First-principles data

formula & space group & theory & remark & formation energy [eV per atom] \\
\hline
Pt5Ru & Cmmm, no. 65 & DFT-HSE06 & - & 0.0 \\
Mg3Zn3GeS8 & C2/m & SevenNet-0 (machine-learned potential) & - & -0.8 \\
Sc2CF2 & P-3m1, no. 164 & DFT-HSE06 & - & -2.6 \\
Hg5S2Te3 & I-4m2, no. 119 & DFT-PBEsol & - & -0.1 \\
SnZnAu2S4 & I-42m, no. 121 & PET-OMAD-S+D3(BJ) (machine-learned potential) & - & -0.3 \\
CaLaPtCu & Amm2 & DFT-PBEsol & - & -0.6 \\
IrFeLaSi2 & I-4m2, no. 119 & DFT (LDA) & doubtful: it includes the strain energy of another functional's geometry & -0.9 \\
AgLuFr2Br6 & Fm-3m, no. 225 & PET-MAD-S 1.6 (machine-learned potential) & - & -1.9 \\